- Ge2Si3 (Imma), neutral Si interstitial, 50-atom cell: DFT (PBEsol) calculated largest gap near EF 0.282 eV, calculated HOMO-LUMO gap 0.000 eV
- Rb2GeAs2 (No. 72), neutral rubidium vacancy defect, cell size N_atoms = 30: hybrid DFT (HSE06) (remark: doubtful: the k-mesh, or the interpolation on it, may be too coarse) calculated largest gap near EF 1.359 eV
- ZnO (No. 156), substitutional gallium on the zinc site (site 6 of 6), 1 of 18 replaced: hybrid DFT (HSE06) calculated largest gap near EF 1.713 eV, calculated HOMO-LUMO gap 0.000 eV; vs experimental value: undoped ZnO (wurtzite, P63mc): band gap 3.2 eV
- GaAlSb2 (No. 122), substitutional arsenic on the antimony site, 1 of 16 replaced: GW (G₀W₀@HSE06) calculated largest gap near EF 1.313 eV, calculated HOMO-LUMO gap 1.313 eV